Q: What does PBEsol ΔSCF on r²SCAN+rVV10 geometries give for a surface Al atom (bonded to 4 O; 1.7 Å below the surface's top heavy atom; one of 7 alike) of hydroxylated α-Al2O3(0001) surface with 5.1 terminal and 5.1 bridging OH groups per nm² (remark: its calibration, in a metal, may not carry over)?
A: The EB(Al 2p3/2) (E_vac = 0, calibrated to one experimental line) is 79.21 eV.